Calculated properties

* Mg2SSe (Ima2): PET-OMat-S (machine-learned potential) energy per atom referenced to the P$\bar{4}$m2 atomic arrangement 1.253 meV per atom
* Al$_2$SbAs (F$\bar{4}$3m): r²SCAN (remark: doubtful: it includes the strain energy of another functional's geometry) energy per atom referenced to the P$\bar{4}$m2 atomic arrangement 7.331 meV per atom
* Hg$_4$S$_3$Te (P$\bar{4}$m2), Pmm2 atomic arrangement: LDA energy per atom referenced to the P$\bar{4}$m2 atomic arrangement 0.002 meV per atom
* Al$_2$PAs (F$\bar{4}$3m): PBE (remark: doubtful: it includes the strain energy of another functional's geometry) energy per atom referenced to the P$\bar{4}$m2 atomic arrangement 1.775 meV per atom